First-principles data

| Formula | Space group | Functional | Result |
|---|---|---|---|
| Rh6Sn3B2Bi2 | P-62m | DFT-r2SCAN | rhodium 4d occupation number per atom 8.3; mean energy of the filled rhodium 4d states measured from the Fermi level -3.13 eV; tin 5s occupation number per atom 1.4; mean energy of the filled tin 5s states measured from the Fermi level -8.09 eV; tin 5p occupation number per atom 2.4; mean energy of the filled tin 5p states measured from the Fermi level -4.14 eV |
| CaPtGe2 | Cmcm, orthorhombic | DFT-r2SCAN | platinum 5d occupation number per atom 9.0; mean energy of the filled platinum 5d states measured from the Fermi level -4.10 eV; germanium 4s occupation number per atom 1.5; mean energy of the filled germanium 4s states measured from the Fermi level -9.00 eV; germanium 4p occupation number per atom 3.1; mean energy of the filled germanium 4p states measured from the Fermi level -3.52 eV |